Within transition-state theory on optB88-vdW//r²SCAN+rVV10, SiH4 adsorbed on a-SiO2 slab with 4.1 surface OH per nm² (1.45 nm² supercell, gas pressure 10 Pa) (remark: not checked against measurements; one patch of a glass that a learned potential made; the slab has a lower form) is found to have a log10(equilibrium coverage) of the molecularly adsorbed species at 250 °C, as a fraction of sites and with reactions neglected of -6.4.